First-principles data

At the LAK on r2SCAN geometries level, an O atom (bonded to 1 In, 1 Ga and 1 Zn; 3.44 Å from the defect) at interstitial H (charge -1; as a hydroxyl; nearest metals Ga at 2.4 Å, In at 2.5 Å, In at 2.8 Å, In at 3.2 Å and Zn at 3.3 Å) in melt-quenched amorphous InGaZnO₄ (quench rate 3 K/ps) (remark: such values missed their lab check; a learned potential made the glass; it may ionize in a larger cell; metals trap two of the electrons, and in HSE06 such forms are almost never as stable as charge +1; includes a lasting rearrangement of the glass; the sign means little, as η is near 1) shows a ¹⁷O C_Q of -4.43 MHz.